First-principles data

## Ca2MnI6 [P-31m, no. 162], under 0.5 GPa
CAM-B3LYP results
calculated band-gap energy: 6.73 eV

## Cd2Ge3O8 [C2/m, no. 12], uniaxial ε_[100] = +2.4%, ε⊥ = 0
HSE06 hybrid DFT results
calculated lowest direct bandgap: 3.428 eV

## Pt4NiCu5 [P4/mmm], +1% biaxial strain in the (001) plane
r2SCAN meta-GGA results
εzz (z normal to the (001) plane): -1.724 %

## BaAgAlF6 [P312, no. 149], under 3 GPa
AM05 results
CBM effective mass: 0.61 m_e

## ordered In0.25Al0.75N [Pm, no. 6], biaxially strained by +3% in the (001) plane
MACE-MPA-0+D3(BJ) (machine-learned potential) results
strain energy Es: 21.76 meV atom⁻¹
mean in-plane stress σ∥ (positive = tensile): 9.765 GPa

## Mg3TaO4 [Cmmm], on the lattice of Mg3VO4
revTPSS results
DOS near EF (about ±0.4 eV): 0.301 states/eV per atom

## ordered W0.25Mo0.75O2 [Immm, no. 71]
r2SCAN meta-GGA results
average volume per atom: 11.1 Å3/atom

## TaRuAgO6 [P312, no. 149]
r2SCAN meta-GGA results
total magnetic moment per atom: 0.22 μB per atom